r²SCAN run on Fe1 Ge3 (space group P-1) finished: net magnetic moment = 0.00 μB/atom
the study of doping limits (r²SCAN, against HSE06's band edges) run on tetragonal zinc phosphide finished: p-type doping limit above the valence-band top = -0.04 eV, n-type doping limit below the conduction-band bottom = 0.33 eV, lower doping limit = -0.04 eV
r²SCAN, harmonic run on Sc2 Si4 Tc3 (space group P21/c) finished: lowest optical phonon at Γ (negative if imaginary) by r2SCAN = -27 cm⁻¹, highest phonon at Γ without the LO shift by r2SCAN = 451 cm⁻¹, lowest phonon among the waves that double the cell (negative if imaginary) by r2SCAN = -66 cm⁻¹, most imaginary phonon (negative, or 0 if there is none) by r2SCAN = -66 cm⁻¹, top of the phonon spectrum by r2SCAN = 451 cm⁻¹
r²SCAN+rVV10, without spin-orbit coupling, averaged at 300 K, over all directions run on Bi1 Dy3 O3 (space group C2/m) finished: mean hole mass = 0.28 mₑ